Relaxed structures from a DFT study of these cases:
- solid Fe(C6H4N)(C5H5) (C6H4N has SMILES [N-]=C=C1C=CC=C1); molecular crystal
- gaseous Fe(C6H4N)(C5H5) (C6H4N has SMILES [N-]=C=C1C=CC=C1)

They can include metastable forms, forms that only their symmetry keeps from distorting, and reference structures, such as a clean host or a free molecule. Many lattices were held, and may come from another functional.

The crystal (Fe(C6H4N)(C5H5)), relaxed in rev-vdW-DF2 with the lattice free:
{"group": "P2_12_12_1", "cell": {"a": 7.52, "b": 10.263, "c": 11.007}, "sites": [["C", "4a", 0.0006, 0.0818, 0.2804], ["C", "4a", 0.0089, 0.8298, 0.7439], ["C", "4a", 0.0114, 0.8513, 0.8723], ["C", "4a", 0.0653, 0.5132, 0.1154], ["C", "4a", 0.0951, 0.5362, 0.324], ["C", "4a", 0.119, 0.2683, 0.5723], ["C", "4a", 0.1241, 0.2306, 0.7796], ["C", "4a", 0.1753, 0.1828, 0.8949], ["C", "4a", 0.2013, 0.4254, 0.1554], ["C", "4a", 0.2047, 0.1938, 0.665], ["C", "4a", 0.2201, 0.4398, 0.2844], ["Fe", "4a", 0.2346, 0.3869, 0.6994], ["H", "4a", 0.0206, 0.526, 0.0221], ["H", "4a", 0.0781, 0.5722, 0.4163], ["H", "4a", 0.0916, 0.8761, 0.675], ["H", "4a", 0.0947, 0.9219, 0.9194], ["H", "4a", 0.1018, 0.1577, 0.2794], ["H", "4a", 0.1505, 0.2649, 0.4759], ["H", "4a", 0.1831, 0.6103, 0.8412], ["H", "4a", 0.1895, 0.8777, 0.154], ["H", "4a", 0.2226, 0.6403, 0.598], ["N", "4a", 0.2177, 0.141, 0.9894]]}

A free molecule (11 C, 1 Fe, 9 H and 1 N atoms), relaxed in rev-vdW-DF2:
22
pbc="F F F"
H -1.02 -0.237 -2.608
H -2.074 -1.976 -0.81
H -0.76 2.169 -1.391
H -2.484 -0.634 1.51
H -1.685 1.933 1.144
H 0.911 -2.765 0.167
H 0.493 -1.434 2.488
H 1.941 -1.012 -1.638
H 1.263 1.149 2.132
N 2.628 2.671 -1.058
C 2.248 1.685 -0.562
C -1.32 -0.002 -1.589
C -1.875 -0.92 -0.639
C -1.194 1.273 -0.95
C -2.092 -0.211 0.587
C -1.671 1.145 0.394
C 1.136 -1.717 0.351
C 0.915 -1.013 1.579
C 1.67 -0.8 -0.606
C 1.309 0.349 1.398
C 1.79 0.487 0.042
Fe -0.127 -0.141 0.057

A free molecule (11 C, 1 Fe, 9 H and 1 N atoms), relaxed in rev-vdW-DF2:
22
pbc="F F F"
H 2.092 1.17 1.636
H 2.447 -1.438 0.995
H 1.077 2.437 -0.539
H 1.661 -1.784 -1.575
H 0.812 0.614 -2.521
H -0.598 -0.862 2.721
H -0.864 -2.686 0.738
H -1.397 1.551 1.762
H -1.828 -1.411 -1.459
N -2.599 2.288 -1.756
C -2.24 1.446 -1.03
C 1.897 0.719 0.666
C 2.084 -0.659 0.327
C 1.364 1.389 -0.482
C 1.67 -0.841 -1.031
C 1.224 0.423 -1.532
C -0.983 -0.668 1.723
C -1.124 -1.632 0.674
C -1.393 0.606 1.225
C -1.623 -0.968 -0.487
C -1.803 0.425 -0.149
Fe 0.125 -0.12 0.094
